DFT results

## La$_{2}$In$_{2}$Ge$_{2}$O (space group I4/mmm, no. 139), lattice parameters set to La$_{2}$Y$_{2}$Ge$_{2}$O values
LDA+U results
near-Fermi-level density of states (DOS, window half-width ≈ 0.2 eV): 0.524 states/eV per atom

## Au$_{2}$InSn (space group P4/mmm, no. 123)
TM results
near-Fermi-level density of states (DOS, window half-width ≈ 0.2 eV): 0.398 states/eV per atom

## BaLa5Se8 (space group I-4)
r2SCAN+D4 results
theoretical E$_{g}$: 0.0 eV

## AuAg$_{2}$Sn$_{4}$ (space group C2/m, no. 12)
PBEsol results
near-Fermi-level density of states (DOS, window half-width ≈ 0.2 eV): 0.390 states/eV per atom

## Li$_{3}$PdGa$_{2}$Al$_{3}$ (space group P$\bar{6}$2m, no. 189)
optB88-vdW results
remark: doubtful
near-Fermi-level density of states (DOS, window half-width ≈ 0.2 eV): 0.306 states/eV per atom

## Nb$_{4}$Ta$_{3}$Mo$_{2}$ (space group P$\bar{3}$m1, no. 164), at a pressure of 8 GPa
HSE06 results
volume per atom: 17 Å^3/atom

## Sc3Sb2Te (space group C2/m), Immm order
optB88-vdW results
theoretical E$_{g}$: 0.0 eV

## YRu3AlSn (space group P63/mmc), +3.6% biaxial strain in the (0001) plane
HSE06 results
theoretical E$_{g}$: 0.0 eV

## ScInPbI6 (space group P312)
LDA results
remark: doubtful: it includes the strain energy of another functional's geometry
ΔE$_{f}$: -1.2 eV atom⁻¹

## BaSnScNbO$_{6}$ (space group R3m, no. 160)
r2SCAN results
theoretical E$_{g}$: 2.4 eV

## Y$_{5}$SeP$_{4}$ (space group R$\bar{3}$m, no. 166)
r2SCAN results
volume per atom: 23 Å^3/atom

## HfZn$_{7}$ (space group Fm$\bar{3}$m, no. 225)
r2SCAN results
near-Fermi-level density of states (DOS, window half-width ≈ 0.2 eV): 0.541 states/eV per atom
polycrystalline shear modulus in the Voigt-Reuss-Hill approximation: 29.01 GPa
Young's modulus E in the Hill approximation: 78.82 GPa
second-order elastic constant C$_{11}$: 111.0 GPa
second-order elastic constant C$_{12}$: 83.60 GPa
second-order elastic constant C$_{44}$: 47.72 GPa

## Mn4ZnGaN2 (space group P-6m2)
OFR2 results
near-Fermi-level density of states (DOS, window half-width ≈ 0.2 eV): 0.716 states/eV per atom
spin polarisation near the Fermi level: -10.31 %
largest on-site spin moment: 2.763 Bohr magnetons

## B19 WIr, +2.25% shear deformation between [001] and [100]
HSE06 results
theoretical E$_{g}$: 0.0 eV

## La$_{2}$Si$_{2}$O$_{7}$ (space group C2/m, no. 12)
MS1 results
ΔE$_{f}$: -3.3 eV atom⁻¹

## Ti$_{4}$Mo (space group R$\bar{3}$m, no. 166)
PET-OMat-S (machine-learned potential) results
volume per atom: 17 Å^3/atom

## La$_{2}$NiSb (space group Pnma, no. 62), uniaxial strain ε = +1% along [001]
PBEsol+DMFT results
largest persistent d-electron local moment in the paramagnet: 0.064 Bohr magnetons
max. d-shell μ$_{inst}$: 1.024 Bohr magnetons
quasi-particle mass in units of the bare band mass: 1.090

## Au$_{3}$InSn$_{3}$ (space group R$\bar{3}$, no. 148)
r2SCAN results
calculated density: 10.07 g cm⁻³
average nearest-neighbor distance: 2.783 angstrom
unit-cell parameter a: 8.091 angstrom
lattice parameter c: 18.53 angstrom
mean In-site bond distance (CN = 9): 3.084 angstrom

## In$_{4}$N$_{2}$PAs (space group P3m1, no. 156)
MACE-MPA-0 (machine-learned potential) results
ΔE$_{f}$: 0.1 eV atom⁻¹

## MgCdSeTe (space group P3m1, no. 156)
PBEsol results
remark: without LO-TO splitting
highest optical phonon frequency at Γ: 286 cm⁻¹

## CdSc$_{2}$Zr (space group P4/mmm, no. 123), +2.25% biaxial (001) strain at constant perpendicular cell length
PET-OMat-S (machine-learned potential) results
strain-induced change in total energy: 9.913 meV per atom
half-trace of the in-plane stress tensor (compression negative): 2.994 GPa

## HfSeTe (space group I212121)
HSE06 results
strong-absorption onset (α = 10 μm⁻¹): 2.609 eV
power reflection coefficient at 589 nm: 21.62 %
589 nm refractive index: 2.738
imaginary refractive index (589 nm): 0.001
193 nm refractive index: 1.922
imaginary refractive index (193 nm): 1.379

## GaAlN$_{2}$ (space group Cm, no. 8), -2.4% (001) biaxial strain
PBEsol results
volume per atom: 11 Å^3/atom

## rhombohedral BiAlO$_{3}$, -1% (10$\bar{1}$0) biaxial strain
GW (G0W0@HSE06) results
theoretical minimum direct energy gap: 4.312 eV

## La$_{2}$GeCl$_{2}$ (space group R$\bar{3}$m, no. 166), +1.6% (0001) biaxial strain
HSE06+D3 results
theoretical minimum direct energy gap: 1.075 eV
hole effective mass (harmonic mean over directions): 0.734 mₑ
strain-induced change in total energy: 4.379 meV per atom
half-trace of the in-plane stress tensor (compression negative): 1.444 GPa

## LiScSe$_{2}$ (space group P3m1, no. 156)
TASK results
hole effective mass (harmonic mean over directions): 0.462 mₑ

## Sn$_{3}$ZnS$_{4}$ (space group Pm$\bar{3}$m, no. 221)
LDA results
near-Fermi-level density of states (DOS, window half-width ≈ 0.2 eV): 0.211 states/eV per atom
polycrystalline shear modulus in the Voigt-Reuss-Hill approximation: 32.42 GPa
Young's modulus E in the Hill approximation: 84.02 GPa
second-order elastic constant C$_{11}$: 157.6 GPa
second-order elastic constant C$_{12}$: 24.03 GPa
second-order elastic constant C$_{44}$: 19.07 GPa

## Cd$_{2}$SnSe$_{3}$S (space group Cm, no. 8), ordered Cm structure with 50% unlike-atom pairs
HSE06 results
theoretical E$_{g}$: 1.0 eV

## NbCo$_{4}$B$_{2}$ (space group Cmmm, no. 65), spin-unpolarized
BEEF-vdW results
near-Fermi-level density of states (DOS, window half-width ≈ 0.2 eV): 1.254 states/eV per atom

## 1T-ZrTe$_{2}$, uniaxial strain ε = -2% along [11$\bar{2}$0]
PBEsol results
near-Fermi-level density of states (DOS, window half-width ≈ 0.2 eV): 0.337 states/eV per atom
mean Fermi speed: 4.657 10⁵ m/s

## MgZnO2 (space group P3m1)
rigid-ion Morse (force field) results
structural energy difference relative to the C2/m form: 95.37 meV per atom

## Sr$_{2}$NiTaO$_{6}$ (space group Fm$\bar{3}$m, no. 225)
r2SCAN results
volume per atom: 12 Å^3/atom